First-principles data

Crystal, Symmetry, System, Method, Remark, Result
H-decorated O vacancy close to the interface of Si4O5N2 on Si(001), -, 0.6 Å from interface 2 on the Si side, TASK, one site in one model; a nearby site is lower; a lower state of another sort isn't counted; the same calculation in HSE06 missed its lab check, transition level above valence band of Si (+1/0) 0.27 eV
SiH3Cl adsorbed on Ni/Si-terminated NiSi(111) precovered with 0.6 iPr-dad per nm², -, "1.54 nm² cell, iPr-dad: 1,4-diisopropyl-1,4-diazabutadiene", optB88-vdW//rev-vdW-DF2, the same calculation in rev-vdW-DF2 missed its lab check on clean surfaces; an adsorbed state may be short-lived; the clean surface's cell may differ in width, change in adsorption energy from the clean surface (positive if weaker) -0.05 eV
CoSi2, Fm-3m, "bismuth-for-silicon substitution (Bi_Si), chemical potentials bounded by the elemental phases or spontaneous vacancy formation, competing compounds not considered", r2SCAN, not checked against measurements, "solution energy (Co-rich, Bi from bulk Bi) 2.85 eV; solution energy (Si-rich, Bi from bulk Bi) 3.46 eV"
bixbyite In2O3, -, "defect pair of a gallium-for-indium substitution and interstitial oxygen (Ga_In–O_i), global-minimum configuration found for each charge state", HSE06, not checked against measurements, "lowest principal value of the elastic dipole (positive if it expands the crystal) (charge +2, Fermi level at the valence band top) 2.1 eV; middle principal value of the elastic dipole (positive if it expands the crystal) (charge +2, Fermi level at the valence band top) 5.2 eV; highest principal value of the elastic dipole (positive if it expands the crystal) (charge +2, Fermi level at the valence band top) 14.4 eV"
Mo(110) (clean surface), -, "F atom (bonded to Si) of intact adsorbed SiF2, adsorption density 0.89 nm⁻²", r²SCAN on r²SCAN+rVV10 geometries, -, "Bader charge of F (ground state) -0.85 e; Bader charge of F (with the core hole, counting its charge) -0.08 e; adsorbate's gain of Bader electrons with the core hole (which overstates the charge transfer) 0.79"
"Sc/InSe monolayer with one upper-face Se monovacancy (one Sc atom, no substrate)", -, -, RPBE on r²SCAN+rVV10 geometries, the same calculation in r2SCAN+rVV10 missed its lab check, energy relative to the free atom (at the transition state for passing through) -2.19 eV; energy relative to an adatom on the pristine sheet (at the transition state for passing through) 0.54 eV
bond scission in RhCl(CO)2* to give RhCl(CO)* and CO* on Rh(211) with a pre-existing NH adlayer of density 7.5 nm⁻², -, 1.07 nm² surface supercell, r²SCAN+rVV10//rev-vdW-DF2, "the same calculation in rev-vdW-DF2 missed its lab check on clean surfaces' barriers; the layer rearranges into a higher form than its reference, and a lower one may exist; an adsorbed state may be short-lived; the slab's lower magnetic state isn't used", activation barrier from the adsorbed reactant 0.11 eV
initially bare monoclinic WO3 (001) surface after exchanging 3.7 O nm⁻² for 2 Br apiece, -, "removal of one surface atom as WO2Br2(g), surface unit cell of 1.08 nm²", HSE06//r²SCAN+rVV10, not checked against measurements; an upper bound, "removal energy (at the easiest site found, with any ligands taken from the surface) 2.43 eV"
"(NH2 + H)/AlN(10-10) at full coverage (one NH2 atop each surface Al, one H atop each surface N)", -, "band of the antisymmetric N-H stretch of weakly hydrogen-bonded NH2 bonded to Al (2 modes per cell) at the reacting site after the step N-H* + N-Hf(NH2)3* → (N)2Hf(NH2)2* + NH3 (earlier: HfCl4 binds at N-H and loses Cl as HCl, then NH3 replaces the grafted group's Cl with NH2, releasing HCl (three times)), 0.9 nm² supercell", rev-vdW-DF2, the product may have lower forms, mean length of the stretching bonds 1.021 Å
NO on CH2CHCH2/Ru(0001) at a precoverage of 2.9 CH2CHCH2/nm², -, 1.02 nm² surface supercell, RPBE//rev-vdW-DF2, the same calculation in rev-vdW-DF2 missed its lab check on clean surfaces, adsorption energy (negative if bound) -2.15 eV; change in adsorption energy from the clean surface (positive if weaker) 0.03 eV
amorphous In-Ga-Zn oxide (In:Ga:Zn = 5:1:6), -, "O atom (of a hydroxyl; neighbours In at 2.14 Å (which has 5 O), In at 2.18 Å (6 O), In at 2.59 Å (6 O); H at 1.003 Å; 1.0 Å from the defect) at interstitial H (charge -1; as a hydroxyl; nearest metals In at 2.6 Å, In at 2.6 Å, In at 2.6 Å, Ga at 2.7 Å and Zn at 2.9 Å)", LAK on r²SCAN geometries, "such values missed their lab check; a learned potential made the glass; it may ionize in a larger cell; metals trap two of the electrons, and in HSE06 such forms are almost never as stable as charge +1; includes a lasting rearrangement of the glass; the sign means little, as η is near 1", quadrupole coupling C_Q of ¹⁷O -4.05 MHz; field-gradient asymmetry η 0.75
otherwise bare Si(001)-2×1, -, "band of the wag of SiH2 bonded to Ge and Si (one mode per cell) at the reacting site before the step SiH2* → SiH* + H* (bridging neighbouring atoms of two dimers in one row (Si and Ge)), 2.4 nm² supercell", r²SCAN+rVV10, not checked against measurements, "infrared intensity (per cell, field normal to the surface) 0.3 km/mol"
clean α-Al2O3(0001), -, "C atom (in C2H7OSi; bonded to 3 H and Si; one of 2 alike) of reacted SiMe3(OH) (split into C2H7OSi (on Al and O) and CH3 (on Al)), adsorption density 0.73 nm⁻²", r²SCAN ΔSCF on r²SCAN+rVV10 geometries, not checked against measurements; other products may be lower, core-level C 1s binding-energy shift (relative to C bonded to 3 H and Si in gaseous SiMe3(OH)) -0.37 eV
zinc-blende InAs, F-43m, "lead-for-indium substitution (Pb_In), charge state +1, free-carrier scattering neglected", r²SCAN + T-matrix and Boltzmann transport, this method missed its lab check on dopants that give free carriers; the defect's scattering is probably a little low; the host's gap nearly or wholly closes in this functional, lattice thermal conductivity at 300 K (1e17 defects/cm³) 24.2 W/(m K); lattice thermal conductivity at 300 K (1e18 defects/cm³) 24.0 W/(m K); lattice thermal conductivity at 300 K (1e19 defects/cm³) 22.6 W/(m K); lattice thermal conductivity at 300 K (1e20 defects/cm³) 16.8 W/(m K); lattice thermal conductivity at 300 K (1e21 defects/cm³) 8.43 W/(m K)
bare GaN(10-10), -, "gain peak (mostly the rock of CH3 bonded to N; the 3rd highest in wavenumber of 4 such) in the infrared difference spectrum (after less before, reacting groups only, field normal to the surface, 20 cm-1 line width) of the step Hf(NMe2)4 → Hf(NMe2)3* + NMe2*, 1.0 nm² cell", r²SCAN+rVV10, not checked against measurements; the product may have lower forms, "infrared intensity gained (per cell, as that of one line of the same height) 13 km/mol"
4H-SiC, P63mc, "C on Si's site next to interstitial C, 4H polytype, charge +1, spin 1/2, on the quasi-cubic site of Si, about Cs symmetry, nucleus: C with 3 C at 1.40 to 1.47 Å, part of the defect, 1.4 Å from the atom with the most spin", r²SCAN on HSE06 geometries, in a test radical the isotropic part was over 25% off the all-electron value, isotropic ¹³C hyperfine coupling a -20.6 MHz; axial ¹³C hyperfine coupling b (A∥ = a + 2b) -1.55 MHz
β-Si3N4(0001) with 6.0 NH2/nm² and 6.0 NH/nm², -, "band of the antisymmetric Si-N stretch of N bonded to Hf and two Si (one mode per cell) at the reacting site before the step N-H* + N-Hf(NH2)3* → (N)2Hf(NH2)2* + NH3 (earlier: HfCl4 binds at N-H and loses Cl as HCl, then NH3 replaces the grafted group's Cl with NH2, releasing HCl (three times)), 1.5 nm² supercell", r²SCAN+rVV10, -, mean length of the stretching bonds 1.696 Å; Cartesian force constant between the bond's two atoms (along the bond) 20.7 eV/Å²; share of the named motion in the band 66 %
solution-phase reaction HF + In(OH)2(OInCl2(H2O))(H2O) → InFCl2(H2O) + In(OH)3(H2O) (H2O solvent), -, "1 mol dm⁻³ in pure water, undissociated forms, no explicit solvent", ωB97M-V/C-PCM//B3LYP-D4, checked against only a few measurements, Gibbs energy of reaction at 25 °C 13.4 kJ/mol
ferroelectric NbLiO3, R3c, erbium-for-lithium substitution (Er_Li), r2SCAN, -, "distance from the Er atom to its nearest neighbour, O (charge +2) 2.14 Å; displacement of the Er atom from the lattice site (charge +2) 0.27 Å; distance from the Er atom to its nearest neighbour, O (charge +1) 2.11 Å; displacement of the Er atom from the lattice site (charge +1) 0.29 Å"
the reaction Hf(HCl)CpNCl* → HfCpNCl* + HCl* on Hf/N-terminated HfN(100), -, -, rev-vdW-DF2, this method missed its lab check; an earlier saddle may be higher; a reactant or product has no intact minimum, activation barrier from the adsorbed reactant 0.25 eV
low-cristobalite SiO2(101) (single-silanol coverage: 4.9 nm⁻²), -, "band of the rock of CH3 bonded to O (2 modes per cell) at the reacting site after the step O-H* + SiMe3(OMe) → O-SiMe2(OMe)* + CH4, 1.6 nm² supercell", r²SCAN+rVV10, not checked against measurements; the product may have lower forms, "infrared intensity (per cell, field normal to the surface) 4.7 km/mol"
"CO2* ⟶ CO* + O* on a 11.2 nm⁻² CO-precovered, Al-terminated RuAl(100) surface", -, 1.07 nm² surface supercell, optB88-vdW//rev-vdW-DF2, "the same calculation in rev-vdW-DF2 missed its lab check on clean surfaces' barriers; the layer rearranges into a higher form than its reference, and a lower one may exist; it binds differently on the clean surface", "energy of the transition state less that on the clean surface, both relative to the gas 1.71 eV"
gaseous Ni(CO)2(NCMe)⁻, -, "doublet, anion of: (acetonitrile)dicarbonylnickel", ωB97X-D3(BJ), -, Hirshfeld charge on the Ni atom -0.13 e; least positive Hirshfeld charge on one carbonyl ligand -0.28 e; most positive Hirshfeld charge on one carbonyl ligand -0.24 e; Hirshfeld charge on the acetonitrile ligand -0.34 e; Hirshfeld spin population on the Ni atom 0.13; lowest Hirshfeld spin population on one carbonyl ligand 0.28
clean zincblende ZnS(110), -, "etch step *Zn + *SH + HCl(g) → *Zn-Cl + H2S(g) (HCl turning SH into H2S; once the site has reacted with 1 HCl), surface unit cell of 1.22 nm²", RPBE//r²SCAN+rVV10, not checked against measurements; a barrierless path may exist; the product is barely a minimum, reverse barrier (from the adsorbed products) 0.01 eV
beryllium-doped AlP (F-43m) with a dopant concentration of 7.6×10²⁰ atoms/cm³ (3.12% of the aluminum replaced), -, "periodic dopants in the neutral charge state, lattice vectors of the r2SCAN-relaxed undoped host, spin-orbit effects omitted", HSE06 on r²SCAN geometries, not checked against measurements, Fermi level below the valence band edge 0.136 eV; Fermi level below the conduction band edge 2.381 eV
amorphous In-Ga-Zn-O (In:Ga:Zn = 2:1:3), -, "O atom (bonded to 1 In, 1 Ga and 1 Zn; to 1 In, 1 Ga and 2 Zn without the defect; 2.55 Å from the defect) at an O vacancy (charge 0; the missing O was bonded to 2 In, 1 Ga and 1 Zn; nearest metals In at 2.3 Å, In at 2.4 Å, Zn at 2.5 Å, Ga at 3.0 Å and Zn at 3.2 Å)", r2SCAN, such values missed their lab check; a learned potential made the glass, quadrupole coupling C_Q of ¹⁷O 5.92 MHz; field-gradient asymmetry η 0.20
"ZrO2 (monoclinic, P21/c)", -, "on a (101) polar-phase template at -1% epitaxial strain, each phase in its own minimum-energy orientation", HSE06 on r²SCAN+rVV10 geometries, not checked against measurements; the monoclinic phase is strongly distorted, energy relative to the polar Pca21 film 25.9 meV per formula unit
MgO, Fm-3m, "defect pair of a fluorine-for-oxygen substitution and a vacancy on the magnesium sublattice (F_O–V_Mg), charge 0, spin 1/2, about C4v symmetry, nucleus: F with 5 Mg at 2.07 to 2.18 Å, part of the defect, 4.31 Å from the atom with the most spin", HSE06, "HSE06, which gave the structure, may spread the hole too far", net spin on the atom (in its Voronoi cell) 0.000 electrons
amorphous In-Ga-Zn-O (In:Ga:Zn = 3:1:2), -, "O atom (bonded to 3 In, 1 Ga and 1 Zn; to 2 In, 1 Ga and 1 Zn without the defect; 2.77 Å from the defect) at an O vacancy with one H 4.4 Å away (charge -1; as H on metal; the missing O was bonded to 3 In; the metals nearest to the vacant site are In at 1.5 Å, In at 2.2 Å, Ga at 2.5 Å, In at 2.7 Å and In at 3.5 Å)", r2SCAN, "such values missed their lab check; a learned potential made the glass; it may ionize in a larger cell; metals trap two of the electrons, and in HSE06 such forms are almost never as stable as charge +1; includes a lasting rearrangement of the glass", quadrupole coupling C_Q of ¹⁷O -3.15 MHz; field-gradient asymmetry η 0.60
"HCOOH adsorbed on hydroxylated wurtzite ZnO(0001), with 5.6 bridging OH per nm²", -, "coverage 0.92 per nm², intact", r²SCAN+rVV10, "the slab has an unscreened polarization field; at best metastable, as a reacted form is lower in r2SCAN+rVV10; a bond of the surface opens", deformation energy of the surface 2.04 eV; deformation energy of the adsorbate 1.91 eV; interaction energy of the deformed adsorbate and surface -5.43 eV; nonlocal dispersion term of the adsorption energy -0.22 eV; zero-point energy change on adsorption 0.09 eV; highest harmonic wavenumber of the adsorbate 3008 cm-1
bimolecular gas-phase exchange Mo(CH3)F5 + Al(CH3)3 → Mo(CH3)2F4 + Al(CH3)2F, -, -, CCSD(T)//ωB97X-D3(BJ), not checked against measurements, reaction enthalpy at 298 K -123.2 kJ/mol
"one O atom on freestanding graphene with a single-ring hole passivated by 6 F atoms, one on each rim atom", -, transition-state structure for through-plane transport, r²SCAN+rVV10, -, distance from the sheet's mid-plane 0.82 Å; Bader charge of O -1.16 e; magnetic moment in the PAW sphere of O 0.00 μB; shortest distance from the guest O to the sheet's C 1.23 Å; largest displacement of an atom of the sheet 0.96 Å; deformation energy of the sheet 4.46 eV